Q: What does HSE06@PBE give for Al4 Ga1 In1 N6 in No. 156 ((10-10) biaxial strain, ε = +3%)?
A: The calculated direct band gap is 2.267 eV.